Calculated properties

formula, case, method, remark, result
H3PO4-induced splitting of SiF3-OSiH3 (SiO2 model cluster) at its Si–O bond under aqueous conditions, "4 additional explicit water molecules, 1 M etchant, associative mechanism", ωB97M-V/SMD//B3LYP-D4, "this method missed its lab check; in ωB97M-V/SMD it lies below a neighboring minimum, so is no barrier from that side", "relative Gibbs energy of the third transition state (hydrogen transfer, 25 °C, separated reactants = 0) 12.9 kJ/mol"
the aqueous cleavage of the Si-O bond of Si(NH2)3-OSiH3 (a cluster model of silicon oxynitride) by H2PO4⁻, "3 further explicit waters, etchant at 1 mol/L, associative path", r2SCAN-D4/SMD//B3LYP-D4, "this method missed its lab check; in ωB97M-V/SMD it lies below a neighboring minimum, so is no barrier from that side", "relative Gibbs energy of the third transition state (hydrogen transfer, 25 °C, separated reactants = 0) -19.9 kJ/mol"
"Ge-Si bond oxidation by H2O2 + H3O⁺ (aqueous, Ge(SiH3)(OH)2-SiH3 cluster as a model for SiGe)", "extra explicit H2O: 3, etchant: 1 M and preassociated, oxidation: multistep", ωB97M-V/SMD//B3LYP-D4, this method missed its lab check, "Gibbs energy of the third transition state relative to the separated reactants (2 Ge-O bonds form, O-O breaks and 2 H transfers, 25 °C) 54.9 kJ/mol"
the aqueous oxidation of the In-As bond of In(OH)2(H2O)-AsH2 (a cluster model of InAs) by H2O2, "4 further explicit waters, etchant at 1 mol/L, multistep oxidation", ωB97M-V/C-PCM//B3LYP-D4, this method missed its lab check; the vibrations don't confirm a saddle; includes the metal's uptake of water; the metal may hold too few waters, ΔG(separated reactants → In-As cleavage TS3) at 25 °C -272.6 kJ/mol
Hf–N bond scission by H3PO4(aq) in the Hf(OH)3-NHHf(OH)3 cluster model of an oxidized Hf nitride surface, "3 additional explicit waters, etchant concentration 1 mol/L, via initial coordination of the entering group to the metal", r2SCAN-D4/SMD//B3LYP-D4, "this method missed its lab check; no saddle was found, so a constrained structure stands in for it; includes the metal's uptake of water; the metal may hold too few waters; forms with a further bridge, which can be much lower, were left out", ΔG(separated reactants → Hf-N cleavage TS3) at 25 °C -165.5 kJ/mol
the aqueous cleavage of the B-O bond of B(OH)F-OSi(OH)3 (a cluster model of borosilicate glass) by water (helped by H3PO4), "3 further explicit waters, etchant at 1 mol/L, associative path", ωB97M-V/C-PCM//B3LYP-D4, this method missed its lab check, "relative Gibbs energy of the third transition state (hydrogen transfer, 25 °C, separated reactants = 0) 45.8 kJ/mol; Gibbs energy ΔG at 25 °C of the third intermediate (an adduct) referenced to infinitely separated reactants 24.9 kJ/mol"
NH3-mediated hydrolytic cleavage of the Si–Si bond of the silicon model cluster Si(SiH3)3-SiH3 in water, "3 additional explicit water molecules, 1 M etchant, associative mechanism", ωB97M-V/SMD//B3LYP-D4, "this method missed its lab check; in ωB97M-V/SMD it lies below a neighboring minimum, so is no barrier from that side", "relative Gibbs energy of the third transition state (hydrogen transfer, 25 °C, separated reactants = 0) 93.4 kJ/mol"
the aqueous cleavage of the Si-N bond of Si(NHSiH3)F2-NHSiH3 (a cluster model of silicon nitride) by OH⁻ with N(CH3)4⁺, "3 further explicit waters, etchant at 1 mol/L, its parts already together, associative path", ωB97M-V/SMD//B3LYP-D4, "this method missed its lab check; in ωB97M-V/SMD it lies below a neighboring minimum, so is no barrier from that side", "ΔG(TS3, Si–N cleavage + H transfer) vs. separated reactants at 25 °C -8.9 kJ/mol"